First-principles data

1. Mg₆CuZn(100) in #139, 6.6 Å thick film: DFT-HSE06 (remark: doubtful: it includes the strain energy of another functional's geometry) surface energy 0.79 J/m2
2. aluminum sulfide(100) in #12, 14.9 Å thick film: DFT-HSE06 surface energy 0.18 J/m2
3. Hf2NiC in Cmcm, (110) surface, 16.4 Å film: DFT-HSE06 (remark: doubtful: it includes the strain energy of another functional's geometry) surface energy 2.71 J/m2
4. Co₂ZnAl₃(101) in #123, 10.9 Å thick film: DFT-PBEsol surface energy 2.06 J/m2
5. CeAgSi₂(001) in #63, 8.3 Å thick film: DFT-PBEsol surface energy 1.42 J/m2
6. VAu8 in I4/mmm, (110) surface, 18.5 Å film: DFT-r2SCAN (remark: not the ground state) surface energy 0.93 J/m2
7. ZrTa₂Nb₃(110) in #123, 4.7 Å thick film: PET-OMAD-S (machine-learned potential) surface energy 2.04 J/m2
8. SrTe₂(100) in #140, 10.4 Å thick film: DFT-PBEsol surface energy 0.48 J/m2
9. La2Fe2Al2C in C2/m, (010) surface, 8.4 Å film: r2SCAN+rVV10 surface energy 1.85 J/m2
10. cadmium selenide(100) in #59, 10.8 Å thick film: DFT-PBEsol surface energy 0.30 J/m2
11. strontium peroxide(100) in #71, 10.5 Å thick film: DFT-HSE06 surface energy 0.82 J/m2
12. Ca₂LaCu(110) in #99, 5.1 Å thick film: DFT-HSE06 (remark: doubtful: it includes the strain energy of another functional's geometry) surface energy 0.52 J/m2
13. Mg₄NiO₅(100) in #12, 12.8 Å thick film: r2SCAN+rVV10 (remark: doubtful: it includes the strain energy of another functional's geometry) surface energy 3.63 J/m2
14. PtCu₂(112̄0) in #164, 8.0 Å thick film: SevenNet-l3i5 (machine-learned potential) surface energy 1.72 J/m2
15. Mg5Pt3 in I4/mcm, (101) surface, 4.7 Å film: r2SCAN+SOC (remark: doubtful: it includes the strain energy of another functional's geometry) surface energy 1.15 J/m2
16. NbCu₂(101̄1) in #191, 10.5 Å thick film: r2SCAN+D3(BJ)-ATM surface energy 2.44 J/m2
17. PdTe₅(100) in #10, 10.2 Å thick film: DFT-r2SCAN surface energy 0.27 J/m2
18. V₄CuTe₈(001) in #216, 16.1 Å thick film: MS-PBEl (remark: doubtful: it includes the strain energy of another functional's geometry) surface energy 0.32 J/m2
19. AlB2-type magnesium diboride(101̄1), 6.3 Å thick film: DFT-HSE06 (remark: doubtful: it includes the strain energy of another functional's geometry) surface energy 2.08 J/m2
20. LiYS2 in I41/amd, (101) surface, 9.7 Å film: MACE-MPA-0 (machine-learned potential) surface energy 0.50 J/m2
21. Y₂RhGa₃(101̄0) in #194, 9.4 Å thick film: DFT-r2SCAN surface energy 1.13 J/m2
22. AuCu2 in I4/mmm, (110) surface, 8.6 Å film: r2SCAN+SOC (remark: doubtful: it includes the strain energy of another functional's geometry) surface energy 1.24 J/m2
23. Au7Ag2 in P-31m, (10-10) surface, 8.6 Å film: SevenNet-l3i5 (machine-learned potential) surface energy 0.97 J/m2
24. NaMg2AlSe4 in I-42m, (100) surface, 15.7 Å film: DFT-HSE06 surface energy 0.61 J/m2
25. CaMgAu₂(112̄0) in #166, 4.7 Å thick film: DFT-HSE06 (remark: doubtful: it includes the strain energy of another functional's geometry) surface energy 0.76 J/m2
26. CsTlO₂(112̄0) in #166, 7.1 Å thick film: WC (remark: doubtful: it includes the strain energy of another functional's geometry) surface energy 0.29 J/m2
27. BaY₄In₅(110) in #123, 8.0 Å thick film: r2SCAN+SOC (remark: doubtful: it includes the strain energy of another functional's geometry) surface energy 0.81 J/m2
28. Ag₂Sn(100) in #139, 7.3 Å thick film: DFT-HSE06 (remark: doubtful: it includes the strain energy of another functional's geometry) surface energy 0.67 J/m2
29. NbVRu₂(110) in #123, 4.1 Å thick film: DFT (LDA) (remark: doubtful: it includes the strain energy of another functional's geometry) surface energy 3.11 J/m2
30. YRh₂Zn₂(100) in #127, 14.4 Å thick film: r2SCAN-L (remark: doubtful: it includes the strain energy of another functional's geometry) surface energy 1.71 J/m2
31. MnIrCoAl(110) in #216, 6.2 Å thick film: SevenNet-0 (machine-learned potential) surface energy 2.02 J/m2
32. CdZn4Se2Te3 in Cm, (010) surface, 8.5 Å film: DFT-r2SCAN surface energy 0.32 J/m2